compound, case, functional, remark, "adsorption energy of the intact molecule, negative when bound [eV]"
clean (0001) facet of Ru, "(2,4-dimethylpentadienyl)(ethylcyclopentadienyl)ruthenium adsorbed on a full inhibitor layer of ethanol (bound by EtOH → C2H5O* + ½ H2; 5.7 per nm²), less one molecule per cell,, 1.57 nm² surface unit cell", rev-vdW-DF2//r2SCAN+rVV10, not checked against measurements, -0.53